Within Quantum ESPRESSO (PBE, equivalent core), F–Si(O)–CH2–Si–CH3 dimers under +1% strain is found to have an O 1s CLS of -1.07 eV, a left-atom Si 2p core level shift of 1.83 eV and a Si 2p CLS (right atom) of 0.49 eV.
In experiments on SnS2 (P-3m1), the density is 4.5 g/cm³ (288 to 298 K) and the cohesive energy is 3.49 eV per atom (heats of formation). Within r2SCAN+rVV10, SnS2 (P42/nmc) is found to have a density of 3.92 g/cm^3, an energy relative to competing phases of 107 meV atom⁻¹ and a cohesive energy of the solid of 3.62 eV/atom.
The point defect H_i in Pd6YCa (Pmma) was studied in DFT-r2SCAN, where its binding energy of a single interstitial H atom equals 0.55 eV, its excess volume of the cell with one added H atom over the pristine cell equals 2.7 Å^3 and its change in the cell's net magnetic moment due to a single hydrogen interstitial equals 0.00 Bohr magnetons.
LaMgNi4 (F-43m) was studied in DFT-r2SCAN, where its V/N equals 14.8 Å^3/atom.